Simulation summary

cubic (NO)(PF$_6$) (Pa-3, no. 205)
functional: r2SCAN+rVV10
net magnetic moment μ: 0.00 μB/atom

LaCoN (P42/mmc)
functional: r²SCAN
net magnetic moment μ: 0.00 μB/atom

NaCl-type AgI
functional: HSE06
net magnetic moment μ: 0.00 μB/atom

trigonal HfSeS (P3m1, no. 156)
functional: r2SCAN+D4
net magnetic moment μ: 0.00 μB/atom